DFT results

Task: estimate the r²SCAN linear response, Monte Carlo result for KFe<sub>2</sub>OF<sub>5</sub> [P4/mmm, #123] (transition: Néel).
Answer: antiferromagnetic ordering temperature T_N from linear-response exchange parameters 538 K